Calculated properties

formula	symmetry	system	theory	remark	result
Hg2MgSe3	#44	-	OFR2	doubtful: it includes the strain energy of another functional's geometry	formation energy -0.57 eV/atom
AgGe2AsP2	#9	-	DFT-PBEsol	-	formation energy 0.03 eV/atom
Sc3CAs	#63	neutral missing arsenic atom (v_As), vs. pure elements, 30 atoms/cell	DFT-HSE06	doubtful: it includes the strain energy of another functional's geometry	formation energy 4.03 eV
Fe12CoGe3	Pm-3m	Si substituting for Ge, 1 in 6	DFT-PBEsol	-	density of states within about 0.4 eV of the Fermi level 1.036 states/eV per atom; spin polarisation near the Fermi level -12.53 %; net spin moment of the cell 48.32 μB; largest spin moment on one atom 2.518 μB
PtCoIr2	#99	(110) face, 5.7 Å slab	vdW-DF2	doubtful: it includes the strain energy of another functional's geometry	surface energy 1.78 J/m2
TiCaP2O8	#12	-	DD-r²SCANH	-	calculated widest gap near the Fermi level 5.668 eV; calculated gap between filled and empty levels 5.668 eV
Al12W	#204	lead substituting for tungsten (Pb_W), sublattice concentration 1/4	DFT-r2SCAN	doubtful	substitution energy 3.90 eV
ordered Hf0.75Zr0.25P	#156	neutral hafnium on the zirconium site (Hf_Zr), 32 atoms per supercell	DFT-r2SCAN	-	density of states within about 0.4 eV of the Fermi level 0.265 states/eV per atom